Simulation summary

PtPbBiO6 (P312) | HSE03 (remark: without LO-TO splitting) | top optical phonon 582 cm⁻¹
PtIr (Pmmn) | GGA-PBEsol (remark: without LO-TO splitting) | top optical phonon 200 cm⁻¹
AgNi5 (Pmmm), in the unit cell of AgCu5 | MACE-MPA-0 (machine-learned potential) (remark: without LO-TO splitting) | top optical phonon 220 cm⁻¹
Heusler NbRu2Al | HSE (remark: without LO-TO splitting) | top optical phonon 312 cm⁻¹